Calculated properties

tetragonal Fe5 Zn4 (I4/mmm, no. 139)
functional: r2SCAN meta-GGA
average atomic basin volume of iron from Bader analysis: 12.3 Å³
average atomic basin volume of zinc from Bader analysis: 12.8 Å³

rhombohedral Cr6 S8 Y1 (R-3, no. 148)
functional: r2SCAN meta-GGA
number of electrons in occupied 4d states per Y atom: 1.6
number of electrons in occupied 3d states per Cr atom: 4.9
occupied Cr 3d band center relative to the Fermi level: -2.64 eV
number of electrons in occupied 3p states per S atom: 4.7
occupied S 3p band center relative to the Fermi level: -4.24 eV